When Ca2SSe in P-6m2 is calculated with PBE, the lowest optical phonon frequency at Γ (imaginary shown as negative) is 99.58 1/cm and the direction-averaged optical dielectric constant is 4.175.